r²SCAN+rVV10 run on hydrogen-terminated silicon (110) with one Si-H bond per top-layer atom, etch step (*Si)(*SiH)2SiF + HF(g) + HF(g) → (*SiH)2SiF2 + *SiH + HF(g) (HF breaking the Si-Si back bond, with a second HF as the proton's relay), computational cell spanning 1.25 nm² in the surface plane (remark: this method missed its lab check on barriers) finished: activation energy Ea with respect to the adsorbed reactant state = 1.85 eV, energy of the transition state with respect to the infinitely separated reactants = 1.12 eV, activation barrier in the backward direction from an intermediate = 2.41 eV